The (010) surface of Ba3MoO6 (C2/m) (12.1 Å film) was studied in DFT (PBEsol) (remark: doubtful: the cells may differ in a second way, such as a distortion that only some of them made, so their differences needn't come from the stated change), where its surface energy γ equals 0.6 J/m2.

a Ga$_2$Zn$_6$Mg(010) slab (Immm, orthorhombic) (11.1 Å film) was studied in hybrid DFT (HSE06) (remark: doubtful: it includes the strain energy of another functional's geometry), where its surface energy γ equals 0.8 J/m2.

Within hybrid DFT (HSE06), a HfMnSb$_2$(10$\bar{1}$0) slab (P$\bar{3}$m1, trigonal) (10.3 Å film) (remark: doubtful: it includes the strain energy of another functional's geometry) is found to have a surface energy γ of 0.8 J/m2.

an Al$_2$Zn$_2$Au$_5$(001) slab (C2/m, monoclinic) (20.7 Å film) was studied in vdW-DF2 (remark: doubtful: it includes the strain energy of another functional's geometry), where its surface energy γ equals 0.3 J/m2.

a copper bismuth oxide(100) slab (I4/mmm, tetragonal) (9.8 Å film) was studied in SevenNet-0 (machine-learned potential), where its surface energy γ equals 0.6 J/m2.

Within DFT (r2SCAN), an ordered Zr$_{0.8}$Ti$_{0.2}$C(110) slab (I4/mmm, tetragonal) (6.9 Å film) is found to have a surface energy γ of 1.7 J/m2.

a ZrCu$_2$Rb$_2$S$_4$(010) slab (C2/m, monoclinic) (5.7 Å film) was studied in r2SCAN+rVV10, where its surface energy γ equals 0.7 J/m2.

Within DFT (PBEsol), an ordered Sc$_{0.75}$In$_{0.25}$N(001) slab (Pmmn, orthorhombic) (12.7 Å film) is found to have a surface energy γ of 1.8 J/m2.

a BiAlNi$_2$Ti$_2$(110) slab (I$\bar{4}$2d, tetragonal) (6.2 Å film) was studied in MACE-MPA-0 (machine-learned potential), where its surface energy γ equals 1.3 J/m2.

Within DFT (r2SCAN), a Ga$_2$IrLa$_5$(010) slab (Pbam, orthorhombic) (6.0 Å film) is found to have a surface energy γ of 0.8 J/m2.

a Ta$_2$BP(11$\bar{2}$0) slab (P6$_3$/mmc, hexagonal) (6.6 Å film) was studied in r2SCAN+SOC (remark: doubtful: it includes the strain energy of another functional's geometry), where its surface energy γ equals 3.2 J/m2.

an IrPTe(010) slab (Pmn2$_1$, orthorhombic) (4.9 Å film) was studied in SevenNet-l3i5 (machine-learned potential), where its surface energy γ equals 1.0 J/m2.